Calculations on the 119Sn Mössbauer spectrum of Fe2CoSnC (space group Cmmm) with r2SCAN yield a Sn Mössbauer isomer shift with respect to CaSnO3 or SnO2 of 1.45 mm/s, a Mössbauer quadrupole splitting of tin of -0.44 mm/s, an electric field gradient V_zz at Sn of 5.13 ×10²¹ V/m² and a η of the EFG at Sn of 0.45. Calculations on C13H14AgF3N2O5S (space group P-1) with r2SCAN+rVV10 yield an electron occupation of the 2p subshell per fluorine atom of 5.1 and a band center ε_2p − E_VBM of occupied F states of -6.95 eV.